Calculated properties

Within HSE06, tetragonal Ga₄GeSe₂Si (No. 82) is found to have a formation energy of -0.3 eV/atom.

monoclinic PtS₆Sn₂ (No. 12) was studied in r²SCAN+D3(BJ)-ATM (remark: doubtful: it includes the strain energy of another functional's geometry), where its formation energy equals -0.6 eV/atom.

Within HSE06+D3(BJ), monoclinic AsSb₂SeTe (No. 12) (remark: doubtful: it includes the strain energy of another functional's geometry) is found to have a formation energy of -0.1 eV/atom.

Within PBEsol, orthorhombic scandium(III) selenide (No. 62) is found to have a formation energy of -1.7 eV/atom.

rhombohedral BaGaNiPd (No. 160) was studied in r²SCAN, where its formation energy equals -0.5 eV/atom.

Within PBEsol, monoclinic HgKS (No. 12) is found to have a formation energy of -0.7 eV/atom.

monoclinic Al₂Ga₃In₂N₇ (No. 8) was studied in MACE-MPA-0 (machine-learned potential), where its formation energy equals -0.6 eV/atom.

Within PET-OMat-S (machine-learned potential), monoclinic As₈Cd₃Si₄Zn (No. 5) is found to have a formation energy of -0.1 eV/atom.